DFT results

Crystal & Symmetry & Functional & Formation energy from the elements [eV atom⁻¹] \\
\hline
La5N4F & Immm & r²SCAN & -1.85 \\